Computed values

crystal & space group & case & functional & surface energy [J/m2] \\
\hline
LaIr2PdAl4 & R-3m & (10-10) surface, 3.7 Å film & PBEsol & 1.76 \\
SnZnSc(001) slab & Pnma & 12.3-Å-thick slab & r²SCAN+D3(BJ)-ATM & 1.20 \\
CuNiCo$_{2}$(100) slab & I$\bar{4}$m2 & 5.3-Å-thick slab & EAM (force field) & 1.89 \\
Al$_{2}$GeO$_{5}$(001) slab & Cmcm & 14.2-Å-thick slab & PBEsol & 1.55 \\